trigonal Cu₃SiTe₃ in P3̄1m was studied in DFT-HSE06, where its theoretical band-gap energy equals 0.31 eV.
Within DFT-HSE06, LaRh4Sn3Sb9 in R3 is found to have a theoretical band-gap energy of 0.00 eV.